Simulation summary

| Formula | Symmetry | Functional | Result | measured |
|---|---|---|---|---|
| Br8KTl2U | #10 | r2SCAN+rVV10 shifted to the HSE06 gap | zero-frequency electronic refractive index 2.03; high-frequency relative permittivity 4.12; index of refraction n for 589 nm light 2.22; long-wavelength birefringence 0.129; birefringence at 589 nm 0.114; direct-transition absorption onset at α = 1 × 10⁴ cm⁻¹ 1.61 eV | - |
| O8SnSrV2 | #164 | r2SCAN shifted to the HSE06 gap | zero-frequency electronic refractive index 1.89; high-frequency relative permittivity 3.56; index of refraction n for 589 nm light 1.93; long-wavelength birefringence 0.079; birefringence at 589 nm 0.082; Abbe number (ν_d) 28 | - |
| As2BCsRb2 | #15 | r2SCAN+rVV10 shifted to the HSE06 gap | zero-frequency electronic refractive index 2.22; high-frequency relative permittivity 4.91; index of refraction n for 589 nm light 2.52; long-wavelength birefringence 0.628; birefringence at 589 nm 1.055; direct-transition absorption onset at α = 1 × 10⁴ cm⁻¹ 2.57 eV | - |
| KYI4 | C2/m | r2SCAN+rVV10 shifted to the HSE06 gap | zero-frequency electronic refractive index 1.94; high-frequency relative permittivity 3.78; index of refraction n for 589 nm light 2.02; long-wavelength birefringence 0.065; birefringence at 589 nm 0.083; Abbe number (ν_d) 17 | - |
| Ba3LiO9Pu2 | #8 | r2SCAN shifted to the HSE06 gap | zero-frequency electronic refractive index 2.10; high-frequency relative permittivity 4.40; index of refraction n for 589 nm light 2.17; long-wavelength birefringence 0.047; birefringence at 589 nm 0.051; direct-transition absorption onset at α = 1 × 10⁴ cm⁻¹ 2.76 eV | - |
| AcNaO6Ti2 | #44 | r2SCAN shifted to the HSE06 gap | zero-frequency electronic refractive index 2.23; high-frequency relative permittivity 4.98; index of refraction n for 589 nm light 2.32; long-wavelength birefringence 0.014; birefringence at 589 nm 0.019; Abbe number (ν_d) 19 | - |
| F8OW2 | #1 | r2SCAN+U+rVV10 shifted to the HSE06 gap | zero-frequency electronic refractive index 1.85; high-frequency relative permittivity 3.42; index of refraction n for 589 nm light 1.99; long-wavelength birefringence 0.389; birefringence at 589 nm 0.675; direct-transition absorption onset at α = 1 × 10⁴ cm⁻¹ 1.90 eV | - |
| Pb8Fe3F24 | P-1 | r2SCAN+U shifted to the HSE06 gap | zero-frequency electronic refractive index 1.81; high-frequency relative permittivity 3.29; index of refraction n for 589 nm light 1.85; long-wavelength birefringence 0.025; birefringence at 589 nm 0.031; direct-transition absorption onset at α = 1 × 10⁴ cm⁻¹ 3.35 eV | - |
| As2RhSi3 | #1 | r2SCAN shifted to the HSE06 gap | zero-frequency electronic refractive index 4.10; high-frequency relative permittivity 16.8; index of refraction n for 589 nm light 4.61; long-wavelength birefringence 0.257; birefringence at 589 nm 0.577; direct-transition absorption onset at α = 1 × 10⁴ cm⁻¹ 1.36 eV | - |
| Cu2SSeTeZr | #12 | r2SCAN shifted to the HSE06 gap | zero-frequency electronic refractive index 3.43; high-frequency relative permittivity 11.8; index of refraction n for 589 nm light 3.64; long-wavelength birefringence 0.536; birefringence at 589 nm 0.919; direct-transition absorption onset at α = 1 × 10⁴ cm⁻¹ 0.86 eV | - |
| La2CuO4 | Cmce | r2SCAN shifted to the HSE06 gap | zero-frequency electronic refractive index 2.18; high-frequency relative permittivity 4.76; index of refraction n for 589 nm light 2.27; long-wavelength birefringence 0.217; birefringence at 589 nm 0.301; Abbe number (ν_d) 16 | electronic permittivity = 5 |
| CaCs2F4 | #139 | r2SCAN shifted to the HSE06 gap | zero-frequency electronic refractive index 1.50; high-frequency relative permittivity 2.25; index of refraction n for 589 nm light 1.51; long-wavelength birefringence 0.003; birefringence at 589 nm 0.003; Abbe number (ν_d) 84 | - |